Simulation summary

At the rev-vdW-DF2 level, the surface reaction CF3CCHC(CF3)O* → CF3CCHC(CF2)O* + F* over θ-CuAl2(101) (Al/Cu termination) shows a d(C–F) at the transition state for the bond being cleaved of 1.60 Å, a ν_imag of the transition state (magnitude, slab frozen) of 210 cm⁻¹, a net QTAIM charge on the adsorbate in the transition state of -2.30 e and a zero-point energy correction to the forward activation energy of -0.03 eV.